Within r²SCAN+U, Co3(AsO4)2 in Cmce is found to have a ΔE for O2 release of 3.83 eV per molecule and a weight fraction released as O2 in the first step of 4.7 %. trigonal Co2As2O7 in P-31m, trigonal was studied in r²SCAN+U (remark: the crystal is unstable), where its ΔE for O2 release equals 2.18 eV per molecule. Within r²SCAN+U, KCo(CO3)2 in R-3 is found to have a ΔE for O2 release of 0.24 eV per molecule and a weight fraction released as O2 in the first step of 3.7 %. cubic SrRuO3 in Pm-3m, cubic was studied in DFT-r2SCAN (remark: the crystal is unstable), where its ΔE for O2 release equals 3.44 eV per molecule. Ba5Ta4O15 in P-3m1 was studied in DFT-HSE06, where its ΔE for O2 release equals 9.35 eV per molecule and its weight fraction released as O2 in the first step equals 3.6 %. AcCoO3 in Pm-3m was studied in DFT-r2SCAN (remark: the crystal is unstable), where its ΔE for O2 release equals 4.77 eV per molecule. Within DFT-r2SCAN, cubic perovskite BaNbO3 in Pm-3m is found to have a ΔE for O2 release of 9.93 eV per molecule and a weight fraction released as O2 in the first step of 3.8 %. Within DFT-r2SCAN, triclinic Ra4Bi2O9 in P-1, triclinic is found to have a ΔE for O2 release of 1.80 eV per molecule and a weight fraction released as O2 in the first step of 1.1 %. Within DFT-r2SCAN, trigonal FrRb2NaRu2O8 in P-3m1, trigonal is found to have a ΔE for O2 release of 1.69 eV per molecule and a weight fraction released as O2 in the first step of 0.7 %. Within DFT-r2SCAN, LiBaAcIrO6 in F-43m is found to have a ΔE for O2 release of 3.55 eV per molecule and a weight fraction released as O2 in the first step of 2.2 %. Within r²SCAN+U, Sr2FeWO6 in P21/c is found to have a ΔE for O2 release of 6.56 eV per molecule and a weight fraction released as O2 in the first step of 3.1 %. tetragonal Ac2FeAlO6 in P4/nbm, tetragonal was studied in r²SCAN+U (remark: the crystal is unstable), where its ΔE for O2 release equals 6.61 eV per molecule.